Calculated properties

Compound & Space group & Case & Theory & Remark & Electron effective mass [mₑ] \\
\hline
In2Al5P6As & #160 & under biaxial strain of +1.5% in the (11-20) plane, other dimensions fixed & DFT (PBEsol) & doubtful & 0.35 \\